Computed values

According to CHGNet 0.3.0 (machine-learned potential), rhombohedral Cd3Hg2Zn2Te7 [R3m, #160] (+1.5% equibiaxial strain in (0001)) has a volume of 35 Å³ per atom. At the MACE-MPA-0 (machine-learned potential) level, trigonal GaAlAsSb [P3m1, #156] shows a bulk modulus of 59 GPa.